Calculated properties

Calculations on a cubic MgO (100) slab model (rock salt, Fm-3m, 8 cation layers, no substrate) (2×2 cell, with 1 H2O taken up on each face per 35 Å² cell) with one-shot HSE06 on r2SCAN+rVV10 orbitals and geometries (remark: not checked against measurements) yield an energy relative to the bulk rock salt (Fm-3m) phase and free H2O at 0 K of 106.6 meV per cation.